Within r2SCAN, Ag₂BeGeSe₄ [I-4] is found to have a Raman shift of the strongest line of 204 cm^-1, an area fraction of the most intense Raman line in per cent of 46, a scattering efficiency of the strongest Raman-active phonon of 14000 ×10⁻⁹ per cm per sr, a total Raman scattering efficiency of 29000 ×10⁻⁹ per cm per sr and an average electronic dielectric constant of 8.03.